DFT results

AlN (aluminum nitride), Sr_Al
functional: hybrid DFT (HSE06)
remark: a lower state may be missing; the host's gap may be too narrow; not checked against measurements
(0/+1) CTL above the VBM: 0.68 eV
(0/+1) CTL below the CBM: 4.92 eV
(−1/0) CTL above the VBM: 1.29 eV
(−1/0) CTL below the CBM: 4.30 eV

amorphous SiBCN with 8% H (modelled as Si28B24N54C8H10), reaction Si-C + H2 → Si-H + H-C of one molecule with one Si-C bond, at one 1.9 Å bond picked as typical, with the attacked Si bonded to 3 N and 1 C, and the leaving C to 2 B and 2 Si at angles of 99°, 107° and 119° to the bond
functional: rev-vdW-DF2 on r²SCAN+rVV10 geometries
remark: barely checked against measurements; the glass is a bond-switching model; other bonds change too; this glass's gap and easiest reactions may be those of defects; probably about 0.2 eV too low, to judge by coupled cluster on molecules
reaction barrier measured from the free molecule and the empty glass: 3.29 eV
activation energy Ea from the lowest-energy pre-reaction state at the bond: 3.50 eV

amorphous InZnO_x (In/Zn = 1/2), Zn atom (neighbours O at 1.89, 1.93 and 2.03 Å; H at 1.66 Å; nearest metal Zn at 2.90 Å; 1.66 Å from the defect) at interstitial H (charge 0; as H on metal; nearest metals Zn at 1.7 Å, Zn at 1.8 Å, Zn at 2.5 Å, Zn at 3.1 Å and In at 3.3 Å)
functional: LAK on r²SCAN geometries
remark: a learned potential made the glass; the structure isn't a minimum in HSE06; the isotropic part lacks core polarization; this form is never the stable one in HSE06
isotropic part of the ⁶⁷Zn hyperfine interaction: -7.3 MHz
⁶⁷Zn hyperfine coupling Axx (smallest-magnitude principal value): 4.3 MHz
intermediate-magnitude principal value of the ⁶⁷Zn hyperfine tensor: -9.0 MHz
largest-magnitude principal value of the ⁶⁷Zn hyperfine tensor: -17.3 MHz

the reaction Si2H6* + Br* → SiH3SiH2* + HBr* on Si-terminated C54-TiSi2(111)
functional: RPBE//rev-vdW-DF2
remark: not checked against measurements
surface reaction energy ΔE, each adsorbate in its own cell: 0.65 eV

Cr on W's site beside a vacancy of S in free-standing monolayer 2H-WS2
functional: rev-vdW-DF2
remark: such values missed their lab check
(−2/−1) CTL above the VBM: 2.75 eV
(−2/−1) CTL below the CBM: -0.88 eV
(-1/-2) charge transition level relative to the vacuum level: -3.18 eV

amorphous indium gallium zinc oxide with an atomic ratio of In:Ga:Zn = 2:3:1, O atom (of those within 4 Å) whose 1s level changes most at interstitial H (charge -1)
functional: LAK on r²SCAN geometries
remark: such values missed their lab check; a learned potential made the glass; some sites include a lasting rearrangement of the glass; most sites probably have a lower form
¹⁷O NMR quadrupolar coupling magnitude abs(C_Q), averaged over 8 sites: 4.03 MHz
lower end of the range of ¹⁷O C_Q magnitudes across 8 sites: 2.41 MHz
highest absolute value of C_Q(¹⁷O) across 8 sites: 6.21 MHz
variability (1 SD) in the magnitude of the ¹⁷O QCC (C_Q) across 8 sites: 1.11 MHz

clean Si-Co-Si trilayer-terminated CoSi₂(111), surface Co atom (bonded to 7 Si, and to Si of the adsorbate; 0.5 Å below the adsorbate-free surface's top heavy atom) beside reacted SiH3(NMe2) (split into C2H8NSi (on Co and Si) and H (on Co and Si)), surface concentration Γ = 0.91 nm⁻²
functional: r²SCAN+rVV10
remark: other products may be lower
shortest Co–Si bond length: 2.23 angstrom
longest Co–Si bond: 2.43 angstrom
distance from surface Co to the bonded Si atom of the adsorbate: 2.25 angstrom

ZnInGaO₄ (indium gallium zinc oxide) [R3m], Be_In
functional: r²SCAN with HSE06 band edges
remark: a charge may not be stable; the host's gap may be too narrow; the carriers probably lie mostly on the host's atoms; this method missed its lab check
(+1/+2) CTL above the VBM: 0.88 eV
(+1/+2) CTL below the CBM: 2.15 eV

chlorine interstitial defect in a-Ga-Zn-O, Ga/Zn = 1/5, site where it relaxes to chloride at q = -1, with Cl–Zn bonds of 2.33 and 2.59 Å, Fermi level at the CBM, referenced to ½Cl₂
functional: hybrid DFT (HSE06)
remark: a learned potential made the glass; not checked against measurements; one site in one model
E_form, charge state -1: -1.57 eV

amorphous SiO2 of ordinary density, built by bond switching, one Ar atom, at one cell's lowest site, centred 2.89 Å from the nearest atom of the undisturbed glass, closest contact Ar to O 2.98 Å
functional: r²SCAN on r²SCAN+rVV10 geometries
remark: not checked against measurements; the glass is a bond-switching model
ΔE_sol (free gas → dissolved state, negative if exothermic): 0.03 eV

SiCl₂CH₂CHCH₂/δ-Ni₂Si(100) (Ni-terminated, axes b < a < c)
functional: rev-vdW-DF2
remark: this method missed its lab check
E_form using CH₄, SiH₄, HCl and H₂ gases as references: -1.25 eV

second transition state of Ti-O bond rupture in the wet etching of TiO₂ by aqueous HF₂⁻ (cluster model Ti(OH)₃-OTi(OH)₃), 3 further explicit waters, etchant at 1 mol/L, a path on which the metal first binds the new group; at this point: Ti-F forms
functional: ωB97M-V/SMD//B3LYP-D4
Ti-O Wiberg bond order (bond to the leaving group): 0.76
central Ti atomic charge (IAO): 1.54 e
IAO partial charge of the leaving oxygen atom: -0.75 e
Wiberg bond order of the Ti–F bond being formed: 0.08

amorphous In-Zn oxide (In:Zn = 1:5), O atom (bonded to 4 Zn; 3.36 Å from the defect) at an O vacancy (charge 0; the missing O was bonded to 4 Zn; nearest metals Zn at 1.4 Å, Zn at 1.7 Å, Zn at 2.1 Å, Zn at 2.5 Å and Zn at 3.6 Å)
functional: LAK on r²SCAN geometries
remark: such values missed their lab check; a learned potential made the glass; the sign means little, as η is near 1
¹⁷O C_Q: -3.53 MHz

oxygen as an interstitial impurity at the asymmetric 35.4° Σ27 boundary (1 4̄ 1)∥(1̄1 4̄ 5) of bcc molybdenum, site no. 55 of 87 in order of increasing energy from a machine-learning potential, 0.79 solutes per nm²
functional: PBEsol + Landauer transport
remark: the same calculation in r2SCAN missed its lab check on pure metals' clean boundaries; the solute changed the boundary's structure
solute contribution to the specific grain boundary resistance: 0.057 fΩ m²
RA product: 0.965 fΩ m²
average probability that an electron coming from the (1 4̄ 1) grain is reflected: 55.2 %
average probability that an electron coming from the (1̄1 4̄ 5) grain is reflected: 54.6 %
Landauer conductance per unit area: 0.5685 ×10¹⁵ S/m²

elementary step (CH₃)₂NNH₂* + O* → CH₃N(CH₂)NH₂* + OH* on Ru(0001)
functional: rev-vdW-DF2
remark: not checked against measurements
surface reaction energy ΔE, each adsorbate in its own cell: 0.23 eV

free pair of neutral calcium atoms, lowest potential curve found, separated-atom asymptote set to zero
functional: scalar-relativistic MP2
remark: not checked against measurements
pair potential V(r) at r = 0.2 Å: 7784.2 eV
pair potential V(r) at r = 0.3 Å: 3305.4 eV
pair potential V(r) at r = 0.35 Å: 2266.8 eV
pair potential V(r) at r = 0.4 Å: 1612.7 eV
pair potential V(r) at r = 0.45 Å: 1178.8 eV
pair potential V(r) at r = 0.5 Å: 885.1 eV

rutile (titanium dioxide), Si_O
functional: r²SCAN with HSE06 band edges
remark: a further charge may be stable
lowest stable charge state: 2 e

the gas-phase dissociative ionization e⁻ + AlMe(OiPr) → AlMe⁺ + OiPr + 2 e⁻
functional: ωB97M-V//ωB97X-D3(BJ)
remark: not checked against measurements
thermochemical onset at 0 K: 11.00 eV

c-boron nitride, Cr_B, lowest-energy structure taken separately for each charge
functional: hybrid DFT (HSE06)
remark: not checked against measurements
change in charged-state formation energy at EF = VBM, q = -1, hydrostatic ΔV/V = -1.5%: 450 meV
change in charged-state formation energy at EF = VBM, q = -1, hydrostatic ΔV/V = +1.5%: -441 meV
formation energy shift for q = -1 at EF = EV under -2% in-plane biaxial strain on (001), energetically preferred orientation: 754 meV
formation energy shift for q = -1 at EF = EV under +2% in-plane biaxial strain on (001), energetically preferred orientation: -1228 meV
change in defect formation energy at -1% strain under uniaxial stress along [110] for charge state -1, most favorable orientation, Fermi level at the VBM: 153 meV
change in defect formation energy at +1% strain under uniaxial stress along [110] for charge state -1, most favorable orientation, Fermi level at the VBM: -320 meV

clean (001) surface of monoclinic HfO₂, ordered monolayer of the thiol C10H5F17S (R-SH → RS* + H*, R = 1H,1H,2H,2H-perfluorodecyl, H* on a surface anion), 2-molecule cell, 2.53 molecules/nm²
functional: optB88-vdW on rev-vdW-DF2 geometries
remark: not checked against measurements
energy change per molecule on reaction of the gas with the uncoated surface (negative if energy is released): -2.73 eV

amorphous indium gallium zinc oxide with an atomic ratio of In:Ga:Zn = 3:1:2, Zn atom (bonded to 4 O; 2.90 Å from the defect) at interstitial H (charge -1; as a hydroxyl; nearest metals Zn at 2.3 Å, Zn at 2.5 Å, In at 2.8 Å, In at 2.8 Å and Zn at 2.9 Å)
functional: HSE06 on r²SCAN geometries
remark: such values missed their lab check; a learned potential made the glass; it may ionize in a larger cell; metals trap two of the electrons, and in HSE06 such forms are almost never as stable as charge +1
⁶⁷Zn quadrupolar coupling constant C_Q: -15.0 MHz

a vacancy of S beside a vacancy of S across the layer in free-standing monolayer SnS (puckered)
functional: hybrid DFT (HSE06)
remark: not checked against measurements
Eb (positive = bound) for neutral defects: 0.47 eV

gaseous BMe2(NMe2)⁺, doublet, cation of: (dimethylamino)dimethylborane
functional: ωB97X-D3(BJ)
zero-point energy EZP: 4.321 eV

H_i in a-In-Ga-Zn-O (In:Ga:Zn = 1:3:6), defect charge -1, Ga–H bond of 1.59 Å, H to nearest O 2.54 Å
functional: DFT (r2SCAN)
remark: a learned potential made the glass; this method's wavenumbers just missed their lab check
frequency of the highest harmonic H mode: 1806 cm^-1
H Bader charge: -0.46 e

gaseous Zr(C9H16NO2)2(NEt2)2 (C9H16NO2 has SMILES COCCCN=C(C)C=C(C)[O-]), from the crystal with space group C2/c, 2 formula units per primitive cell
functional: r²SCAN on an unrelaxed geometry taken from a crystal
energy of the S = 1 state relative to the S = 0 state: 252 kJ/mol

gas-phase dissociative ionization e⁻ + AlMe2(Me-amd) → AlMe(Me-amd) + CH3⁺ + 2 e⁻, Me-amd: N,N'-dimethylacetamidinato
functional: r²SCAN-D4//ωB97X-D3(BJ)
remark: not checked against measurements
thermochemical onset at 0 K: 13.50 eV

gas-phase reaction Al(CH3CH(CH2)CH3)2(CH3O) → Al(CH3O) + CH3CH(CH3)CH2CH2CH(CH3)CH3
functional: rev-vdW-DF2//PBE0-D3(BJ)
remark: not checked against measurements
molar enthalpy of reaction at 298 K: 64.1 kJ mol⁻¹

bare TiN(100), bis(ethylcyclopentadienyl)ruthenium adsorbed on a full inhibitor layer of trichloro(propyl)silane (bound by Si(nPr)Cl3 → SiC3H7Cl2* + Cl*; 1.7 per nm²), less one molecule per cell,, 1.78 nm² cell, gas at 10 Pa
functional: transition-state theory on optB88-vdW//r²SCAN+rVV10
remark: not checked against measurements; with estimated vibrations
log10(equilibrium coverage) of the molecularly adsorbed species at 250 °C, as a fraction of sites and with reactions neglected: 0.0

reaction 17/4 IrSi(s) + Ir(Me-amd)(CO)2(g) → 7/4 Ir3Si(s) + 1/2 Si3N4(s) + SiO2(s) + 15/4 C(s) + 9/4 CH4(g), Me-amd: N,N'-dimethylacetamidinate
functional: rev-vdW-DF2
remark: this method missed its lab check, putting depositions too far uphill
electronic energy of reaction: -8.65 eV
ΔrG at 200 °C, pi = 1 bar for every gas: -8.55 eV
ΔrG at 300 °C, pi = 1 bar for every gas: -8.51 eV
ΔrG at 400 °C, pi = 1 bar for every gas: -8.45 eV

SO2 adsorbed on bare Ir(111), coverage 0.98 per nm², intact
functional: rev-vdW-DF2
minimum S-Ir distance between adsorbate S and surface Ir: 2.29 angstrom

bare Cu(111), ordered monolayer of the phosphonic acid C6H7O3P (R-PO(OH)2 → RPO3* + H2, R = phenyl), 5.21 molecules per nm², 2 per cell
functional: rev-vdW-DF2
remark: includes a rearrangement of the surface; without spin, though the layer may be magnetic
avg. no. of bonds to substrate: 5 per molecule
average O–Cu bond length (molecule–surface): 2.02 angstrom

Rh₄Al₁₃ [C2/m]
functional: r²SCAN+rVV10//rev-vdW-DF2
formation energy from the elements: -0.64 eV/atom